a (11-24) grain boundary in Ru, second form, with S in hole 2 / PET-MAD (a learned potential) / ΔE_seg per defect -1.57 eV / GB excess volume 0.576 angstrom
Σ13(320) GB in Cu / PET-MAD (a learned potential) / grain boundary energy per unit area 0.831 J m-2 / GB excess volume 0.247 angstrom
Mo Σ5(310) GB with C_i (site 1) + O_i (site 3) + C_Mo (tight site) / PET-MAD (a learned potential) / ΔE_seg per defect -1.71 eV / GB excess volume 1.27 angstrom
a Σ11(332) grain boundary in W with B in hole 2 and O in hole 3 and Si for its roomy atom / PET-MAD (a learned potential) / ΔE_seg per defect -2.11 eV / grain boundary energy per unit area -1.96 J m-2 / GB excess volume 1.17 angstrom
a-Co₀.₅₀Si₀.₅₀/Si interface model 1 with P_Si in plane 4 (site 2, 4 Si in the first shell) / r²SCAN / dopant-induced volume change ΔV -1.22 Å^3 / residual energy (dopant removed) 0.00041 eV / size of the volume change retained after the dopant is taken out 0.27 Å^3
a (10-13) grain boundary in Ru with C in hole 1 and C for its tight atom / PET-MAD (a learned potential) / ΔE_seg per defect 0.0544 eV / GB excess volume 0.811 angstrom
GaCl insertion into H₃Sn-NH₂ / CCSD(T) (Psi4, jul-cc-pV(D+d)Z) / E(separated reactants) − E(complex) 52.90 kJ/mol / insertion barrier relative to separated reactants 48.94 kJ/mol / reaction energy ΔE -80.45 kJ/mol
Σ = 5 (210) boundary in rhodium containing sulfur in interstitial void 1 / r2SCAN (CP2K, on a learned potential's structure) / specific resistance AR 0.5438 fΩ m²
Σ5(310) grain boundary in Cu (structure 2) with S at interstitial site 2 / PET-MAD (a learned potential) / ΔE_seg per defect -1.47 eV / grain boundary energy per unit area 0.113 J m-2 / GB excess volume 0.939 angstrom
a-Ti₀.₅₀Si₀.₅₀/Si interface model 26 with B_Si in plane 4 (site 1, 4 Si in the first shell) / a tunnelling model on r2SCAN (VASP, relaxed) / decimal logarithm of the specific contact resistivity in ohm cm² -9.16
S hopping along O-Si⁴⁺-NH(for O) in amorphous SiO2, model A (around 28: Si-O-Si 126° and 147°) / PET-MAD (a learned potential, repeats: 2x2x1) / energy after the jump minus energy before -0.918 eV / energy barrier for the hop 2.69 eV
S hopping along Si⁴⁺-O-C(for Si⁴⁺) in amorphous SiO2, model A (across 28: Si-O-Si 140°) / PET-MAD (a learned potential) / energy after the jump minus energy before -0.747 eV / energy barrier for the hop 0.558 eV